Computed values

With TASK, we obtain for H_i near the interfaces of the ZrO2/SiO2/Si(001) stack (2.1 Å into amorphous SiO2 from interface 2 = first SiO2/ZrO2 boundary, +1 state bonded to 1 O, -1 state bonded to 1 Zr) (remark: one site in one model; the same calculation in HSE06 missed its lab check) a transition level above valence band of Si (+1/-1) of 0.07 eV. Calculations on an O atom (neighbours In at 2.09 Å (which has 5 O), In at 2.17 Å (5 O), In at 2.19 Å (6 O), In at 2.35 Å (6 O)) in non-crystalline In-Zn oxide of metal composition In:Zn = 2:1 (no defects, quench #7, broadening = 1 eV, energy calibrated to expt. ZnO peak) with r2SCAN with half a core hole (remark: such values missed their lab check; a learned potential made the glass) yield an onset of the O K-edge absorption (where the cross-section reaches 0.25 Mb) of 531.51 eV, a centroid of the O K-edge absorption (over 528 to 548 eV) of 538.42 eV, a peak energy of the O K-edge absorption (1st of 2 peaks) of 533.5 eV and a peak energy of the O K-edge absorption (2nd of 2 peaks) of 536.1 eV.